We ran AM05 on neutral Al_{Ti} (next to 2 Al and 10 Ti) in AlTi7 (space group Fm-3m, No. 225) (32 atoms per supercell) and found that its DOS within ~0.4 eV of E_F is 1.470 states/eV per atom.

We ran r2SCAN meta-GGA on Zn_{In} in In2PdHf (space group P4/mmm, No. 123) (substituted fraction x = 1/16) and found that its DOS within ~0.4 eV of E_F is 0.399 states/eV per atom.

When BeZn3S4 (space group P-43m) is calculated with r2SCAN meta-GGA, the Hill-averaged Poisson ratio is 0.284, the polycrystalline P-wave velocity is 6.034 km/s, the transverse sound velocity v_t of the polycrystalline aggregate is 3.313 km/s and the θ_D from the mean sound velocity is 418.1 K.

When Sn2Zn (space group Fm-3m, No. 225) is calculated with HSE06 hybrid DFT (remark: doubtful), the DOS within ~0.4 eV of E_F is 0.269 states/eV per atom.

We ran DFT-LDA on a neutral Ag vacancy in Nb3Mo3AgAl (space group R3) (32-atom cell) and found that its DOS within ~0.4 eV of E_F is 1.015 states/eV per atom.

We ran DFT-LDA on the (001) surface plane of ZnIrCa4 (space group C2/c, No. 15) (slab thickness = 11.0 Å) and found that its electron work function is 2.03 eV.

When the (010) surface plane of Zn3NiY (space group P2_1/m, No. 11) (slab thickness = 6.0 Å) is calculated with DFT (PBEsol), the mean distance to the closest neighbouring atom is 2.461 Å, the separation of the film's two opposite outermost atomic planes is 3.996 Å and the minimum interatomic distance is 2.386 Å.

We ran r2SCAN+SOC on a neutral As vacancy (site 4 of 4) in In5AlAs6 (space group R3) (48-atom cell, from the pure elements) (remark: doubtful: it includes the strain energy of another functional's geometry) and found that its E_form is 2.98 eV.